DFT results

Compound, System, Theory, Remark, Result
wurtzite ZnO doped with Na on 8.33% of cation sites and charge-compensated by vacancies on 4.17% of the O sites, "no applied stress, one SQS realization with cell contents Zn44Na4O46, uniformly poled (one domain)", HSE06, not checked against measurements, elastic constant C11 169 GPa; elastic constant C12 96 GPa; elastic constant C13 83 GPa; elastic constant C33 177 GPa; elastic constant C44 36 GPa
"N,F-codoped polar orthorhombic Hf0.5Zr0.5O2 (Pca2_1) with N on 3.12% and F on 3.12% of the anion sites", "0 GPa, Hf16Zr16O60N2F2 quasirandom supercell, single configuration, single domain, 1-axis on the long axis, 3-axis on the polarization vector as defined from cubic fluorite", HSE06, not checked against measurements, elastic constant C11 370 GPa; elastic constant C22 412 GPa; elastic constant C33 413 GPa; elastic constant C23 135 GPa; elastic constant C13 105 GPa; elastic constant C12 140 GPa
"La/F co-substituted polar orthorhombic Hf0.5Zr0.5O2, La at 12.5% of the cation sublattice and F at 6.25% of the anion sublattice", "0 GPa, Hf14Zr14La4O60F4 quasirandom supercell, single configuration, single domain, 1-axis on the long axis, 3-axis on the polarization vector as defined from cubic fluorite", LDA, not checked against measurements, elastic constant C11 344 GPa; elastic constant C22 362 GPa; elastic constant C33 372 GPa; elastic constant C23 145 GPa; elastic constant C13 131 GPa; elastic constant C12 146 GPa
wurtzite ZnO with Ca on 25% of the cation sites, "(0001) film at +2% biaxial strain, one quasi-random Zn36Ca12O48 cell, single domain", LDA, not checked against measurements, elastic constant C11 182 GPa; elastic constant C12 118 GPa; elastic constant C13 102 GPa; elastic constant C33 133 GPa; elastic constant C44 41 GPa
wurtzite ZnO:Ce with 2.08% cation-site substitution and 2.08% of cation sites vacant for charge compensation, "no applied stress, one SQS realization with cell contents Zn46CeO48, uniformly poled (one domain)", LDA, not checked against measurements, elastic constant C11 195 GPa; elastic constant C12 121 GPa; elastic constant C13 109 GPa; elastic constant C33 225 GPa; elastic constant C44 33 GPa
polar o-ZrO2 with 12.5% of the cations replaced by Gd and 3.12% of the O sites left vacant as compensation, "one Zr28Gd4O62 quasi-random supercell as a single-domain (001) film, equibiaxial strain of +2%, Voigt axes set with 1 on the long axis and 3 on the polarization vector counted from the fluorite structure", PBEsol, not checked against measurements; a more distorted form of the stress-free polar phase is lower, elastic constant C11 256 GPa; elastic constant C22 315 GPa; elastic constant C33 320 GPa; elastic constant C23 109 GPa; elastic constant C13 88 GPa; elastic constant C12 86 GPa
"La/H co-substituted polar orthorhombic Hf0.5Zr0.5O2, La at 3.12% of the cation sublattice and H at 1.56% of the anion sublattice", "0 GPa, Zr16Hf15LaO63H quasirandom supercell, single configuration, single domain, 1-axis on the long axis, 3-axis on the polarization vector as defined from cubic fluorite", LDA, not checked against measurements, elastic constant C11 399 GPa; elastic constant C22 394 GPa; elastic constant C33 376 GPa; elastic constant C23 135 GPa; elastic constant C13 129 GPa; elastic constant C12 165 GPa
polar orthorhombic (Pca21) ZrO2 with Sn on 6.25% of the cation sites, "one Zr30Sn2O64 quasi-random supercell as a single-domain (001) film, equibiaxial strain of 0%, Voigt axes set with 1 on the long axis and 3 on the polarization vector counted from the fluorite structure", r2SCAN, not checked against measurements, elastic constant C11 291 GPa; elastic constant C22 374 GPa; elastic constant C33 366 GPa; elastic constant C23 114 GPa; elastic constant C13 70 GPa; elastic constant C12 107 GPa
polar orthorhombic (Pca21) Hf0.5Zr0.5O2 with Sc on 3.12% of the cation sites and F on 1.56% of the anion sites, "stress-free, one quasi-random Zr16Hf15ScO63F cell, single domain, axis 1 the long one and 3 along the polarization as counted from fluorite", HSE06, not checked against measurements, elastic constant C11 365 GPa; elastic constant C22 409 GPa; elastic constant C33 403 GPa; elastic constant C23 131 GPa; elastic constant C13 103 GPa; elastic constant C12 139 GPa
wurtzite GaN co-doped with Sr (25% of cation sites) and Ti (25% of cation sites), "no applied stress, one SQS realization with cell contents Ga24Sr12Ti12N48, uniformly poled (one domain)", LDA, not checked against measurements, elastic constant C11 213 GPa; elastic constant C12 122 GPa; elastic constant C13 102 GPa; elastic constant C33 197 GPa; elastic constant C44 57 GPa
o-Hf0.5Zr0.5O2 (Pca2_1) anion-doped with Se on 6.25% of the anion sublattice, "0 GPa, Hf16Zr16O60Se4 quasirandom supercell, single configuration, single domain, 1-axis on the long axis, 3-axis on the polarization vector as defined from cubic fluorite", LDA, not checked against measurements, elastic constant C11 336 GPa; elastic constant C22 309 GPa; elastic constant C33 316 GPa; elastic constant C23 136 GPa; elastic constant C13 121 GPa; elastic constant C12 186 GPa
polar orthorhombic (Pca21) Hf0.5Zr0.5O2 with uncompensated vacancies on 3.12% of the O sites, "(001) film at -2% biaxial strain, one quasi-random Hf16Zr16O62 cell, single domain, axis 1 the long one and 3 along the polarization as counted from fluorite", PBEsol, not checked against measurements, elastic constant C11 429 GPa; elastic constant C22 377 GPa; elastic constant C33 374 GPa; elastic constant C23 139 GPa; elastic constant C13 138 GPa; elastic constant C12 196 GPa
"polar orthorhombic (Pca21) Hf0.5Zr0.5O2 with Gd on 6.25% of the cation sites, Si on 3.12% of the cation sites and compensating vacancies on 1.56% of the O sites", "stress-free, one quasi-random Zr15Hf14Gd2SiO63 cell, single domain, axis 1 the long one and 3 along the polarization as counted from fluorite", PBEsol, not checked against measurements, elastic constant C11 324 GPa; elastic constant C22 358 GPa; elastic constant C33 361 GPa; elastic constant C23 123 GPa; elastic constant C13 113 GPa; elastic constant C12 131 GPa
"HfO2 (polar orthorhombic, No. 29) doped with Sc and V on 3.12% and 3.12% of the cation sites respectively", "0 GPa, Hf30ScVO64 quasirandom supercell, single configuration, single domain, 1-axis on the long axis, 3-axis on the polarization vector as defined from cubic fluorite", r2SCAN+rVV10, not checked against measurements, elastic constant C11 349 GPa; elastic constant C22 396 GPa; elastic constant C33 394 GPa; elastic constant C23 126 GPa; elastic constant C13 100 GPa; elastic constant C12 129 GPa
"Ga/F co-substituted polar orthorhombic Hf0.5Zr0.5O2, Ga at 3.12% of the cation sublattice and F at 1.56% of the anion sublattice", "0 GPa, Zr16Hf15GaO63F quasirandom supercell, single configuration, single domain, 1-axis on the long axis, 3-axis on the polarization vector as defined from cubic fluorite", HSE06, not checked against measurements, elastic constant C11 341 GPa; elastic constant C22 402 GPa; elastic constant C33 403 GPa; elastic constant C23 130 GPa; elastic constant C13 96 GPa; elastic constant C12 128 GPa
wurtzite GaN with Cr on 8.33% of the cation sites, "stress-free, one quasi-random Ga44Cr4N48 cell, single domain", r2SCAN, "not checked against measurements; the gap is narrow, which makes responses unsure", elastic constant C11 325 GPa; elastic constant C12 156 GPa; elastic constant C13 103 GPa; elastic constant C33 374 GPa; elastic constant C44 81 GPa
"HfO2 (polar orthorhombic, No. 29) doped with Ba and W on 6.25% and 6.25% of the cation sites respectively", "0 GPa, Hf28Ba2W2O64 quasirandom supercell, single configuration, single domain, 1-axis on the long axis, 3-axis on the polarization vector as defined from cubic fluorite", PBEsol, not checked against measurements, elastic constant C11 290 GPa; elastic constant C22 346 GPa; elastic constant C33 337 GPa; elastic constant C23 127 GPa; elastic constant C13 95 GPa; elastic constant C12 122 GPa
wurtzite ZnO:Ce with 4.17% cation-site substitution and 4.17% of cation sites vacant for charge compensation, "no applied stress, one SQS realization with cell contents Zn44Ce2O48, uniformly poled (one domain)", LDA, not checked against measurements, elastic constant C11 200 GPa; elastic constant C12 122 GPa; elastic constant C13 111 GPa; elastic constant C33 225 GPa; elastic constant C44 37 GPa
polar orthorhombic (Pca21) HfO2 with Al on 6.25% of the cation sites and Mo on 3.12% of the cation sites, "stress-free, one quasi-random Hf29Al2MoO64 cell, single domain, axis 1 the long one and 3 along the polarization as counted from fluorite", r2SCAN+rVV10, not checked against measurements, elastic constant C11 326 GPa; elastic constant C22 392 GPa; elastic constant C33 396 GPa; elastic constant C23 126 GPa; elastic constant C13 90 GPa; elastic constant C12 117 GPa
polar orthorhombic (Pca21) Hf0.5Zr0.5O2 with Zn on 3.12% of the cation sites and compensating vacancies on 1.56% of the O sites, "(111) film at +2% biaxial strain, one quasi-random Zr16Hf15ZnO63 cell, single domain, axis 1 the long one and 3 along the polarization as counted from fluorite", r2SCAN, not checked against measurements, elastic constant C11 245 GPa; elastic constant C22 362 GPa; elastic constant C33 367 GPa; elastic constant C23 111 GPa; elastic constant C13 62 GPa; elastic constant C12 84 GPa
polar orthorhombic (Pca21) HfO2 with Tb on 6.25% of the cation sites and compensating vacancies on 1.56% of the O sites, "stress-free, one quasi-random Hf30Tb2O63 cell, single domain, axis 1 the long one and 3 along the polarization as counted from fluorite", HSE06, not checked against measurements, elastic constant C11 356 GPa; elastic constant C22 399 GPa; elastic constant C33 397 GPa; elastic constant C23 129 GPa; elastic constant C13 105 GPa; elastic constant C12 139 GPa
"Gd/F co-substituted polar orthorhombic HfO2, Gd at 12.5% of the cation sublattice and F at 6.25% of the anion sublattice", "0 GPa, Hf28Gd4O60F4 quasirandom supercell, single configuration, single domain, 1-axis on the long axis, 3-axis on the polarization vector as defined from cubic fluorite", r2SCAN+rVV10, not checked against measurements, elastic constant C11 384 GPa; elastic constant C22 384 GPa; elastic constant C33 378 GPa; elastic constant C23 134 GPa; elastic constant C13 124 GPa; elastic constant C12 153 GPa
wurtzite ZnS with Mg on 41.7% of the cation sites, "stress-free, one quasi-random Zn28Mg20S48 cell, single domain", r2SCAN, not checked against measurements, elastic constant C11 108 GPa; elastic constant C12 55 GPa; elastic constant C13 45 GPa; elastic constant C33 121 GPa; elastic constant C44 24 GPa
wurtzite AlN co-doped with In (16.7% of cation sites) and La (16.7% of cation sites), "no applied stress, one SQS realization with cell contents Al32In8La8N48, uniformly poled (one domain)", r2SCAN+rVV10, not checked against measurements, elastic constant C11 256 GPa; elastic constant C12 122 GPa; elastic constant C13 99 GPa; elastic constant C33 284 GPa; elastic constant C44 70 GPa
"nitrogen-doped polar orthorhombic Hf0.5Zr0.5O2 (space group Pca2_1), N on 3.12% of anion sites, compensating V_O on 1.56% of O sites", "one Hf16Zr16O61N2 quasi-random supercell as a single-domain (111) film, equibiaxial strain of -2%, Voigt axes set with 1 on the long axis and 3 on the polarization vector counted from the fluorite structure", PBEsol, not checked against measurements, elastic constant C11 413 GPa; elastic constant C22 397 GPa; elastic constant C33 396 GPa; elastic constant C23 143 GPa; elastic constant C13 140 GPa; elastic constant C12 177 GPa
polar o-ZrO2 with 12.5% of the cations replaced by Y and 3.12% of the O sites left vacant as compensation, "one Zr28Y4O62 quasi-random supercell as a single-domain (001) film, equibiaxial strain of 0%, Voigt axes set with 1 on the long axis and 3 on the polarization vector counted from the fluorite structure", r2SCAN, not checked against measurements; a more distorted form of the stress-free polar phase is lower, elastic constant C11 328 GPa; elastic constant C22 360 GPa; elastic constant C33 374 GPa; elastic constant C23 130 GPa; elastic constant C13 110 GPa; elastic constant C12 135 GPa